Computed values

compound & case & theory & remark & C_Q (e²qQ/h) of ¹⁷O [MHz] \\
\hline
amorphous In-Ga oxide (In:Ga = 1:2) & O atom (bonded to 2 In and 2 Ga; 3.71 Å from the defect) at an O vacancy holding one H (charge +1; as H on metal; the missing O was bonded to 1 In and 3 Ga; nearest metals Ga at 1.9 Å, Ga at 1.9 Å, Ga at 2.2 Å, In at 2.3 Å and Ga at 3.4 Å) & HSE06 on r2SCAN geometries & such values missed their lab check; a learned potential made the glass & -2.72 \\